{"formula": "Zr2CN", "sg": "P4/nmm", "xc": "GGA-PBEsol", "density of states within about 0.4 eV of the Fermi energy [states/eV per atom]": 0.202}
{"formula": "IrCu5Al6", "sg": "Pmmm, no. 47", "case": "neutral missing Cu atom (next to 8 Al, 5 Cu and 1 Ir), 24-atom simulation cell", "xc": "GGA-PBEsol", "density of states within about 0.4 eV of the Fermi energy [states/eV per atom]": 0.251}